Calculated properties

monoclinic Ge₂Sb₂S₅ (Cm, no. 8) by PET-OMat-S (machine-learned potential) => V/N 24.3 A^3/atom
zinc-blende AlP (F-43m), +1.6% uniaxial strain along [110] by GFN1-xTB (tight binding) => V/N 21.7 A^3/atom
hexagonal ordered InGa₀.₅Al₀.₅O₃ (P6̄m2, no. 187), +1.5% uniaxial strain along [11-20] by DFT (LDA) => V/N 11.0 A^3/atom
monoclinic ordered Hf₀.₅Zr₀.₅GeO₄ (P2, no. 3) by DFT (PBEsol) => V/N 12.2 A^3/atom